Computed values

Al₃GaP₂Sb₂ (R3m) by HSE06 -> ΔEf -0.38 eV/atom
ZrTaB4 (Immm) by PET-MAD-S 1.6 (machine-learned potential) -> ΔEf -0.90 eV/atom
AgCoS₂ (C2/m) by RPA@r2SCAN -> ΔEf -0.42 eV/atom
CuGa₄Pd (P4/mmm) by rev-vdW-DF2 (remark: doubtful: it includes the strain energy of another functional's geometry) -> ΔEf -0.24 eV/atom
Au₈MnTi₃ (Immm) by MACE-MPA-0 (machine-learned potential) -> ΔEf -0.36 eV/atom
InN₃Sc₂ (P3̄m1) by PET-OMAD-S (machine-learned potential) -> ΔEf -1.32 eV/atom
ZnBi2Te (R3m) by r2SCAN+D3(BJ) -> ΔEf -0.16 eV/atom
HfS₃Ti₂ (P6̄2c) by rev-vdW-DF2 (remark: doubtful: it includes the strain energy of another functional's geometry) -> ΔEf -1.73 eV/atom
Ag₂KO₃PS (Cm) by r2SCAN -> ΔEf -1.41 eV/atom
As₂Se₆Sn₃ (P3̄) by HSE06 -> ΔEf -0.23 eV/atom
CrGaNbO₈V (Cm) by PBEsol -> ΔEf -2.23 eV/atom
SrMgIn2 (Fm-3m) by MACE-MPA-0 (machine-learned potential) -> ΔEf -0.28 eV/atom
Mg₂S₄Zr (C2/m) by LDA -> ΔEf -1.47 eV/atom
spinel Al₂MgSe₄ by r2SCAN -> ΔEf -1.12 eV/atom
F₆LiNaSn (P312) by PET-MAD-S 1.6 (machine-learned potential) -> ΔEf -2.96 eV/atom
Hg₃S₄Zn (Amm2) by HSE06 -> ΔEf -0.38 eV/atom
Pb₅S₂SnTe₄ (Cm) by optB88-vdW (remark: doubtful: it includes the strain energy of another functional's geometry) -> ΔEf -0.47 eV/atom
BaSi2 (I41/amd) by PET-MAD-S 1.6 (machine-learned potential) -> ΔEf -0.40 eV/atom; vs experiment: BaSi2 (Pnma): formation enthalpy = -0.529 eV/atom (298 K)
GaIrMgSr (R3m) by LDA -> ΔEf -0.38 eV/atom
A15 SbV₃ by LDA -> ΔEf -0.26 eV/atom
MgMoS₄ (P2/c) by PBEsol -> ΔEf -0.64 eV/atom
AgAl₄Cu (P4/mcc) by HSE06 -> ΔEf -0.04 eV/atom
BCl₂KMgO₃Zn (R3) by HSE06 -> ΔEf -2.24 eV/atom
AuBa₂Cu (P6₃/mmc) by vdW-DF3-opt2 -> ΔEf -0.39 eV/atom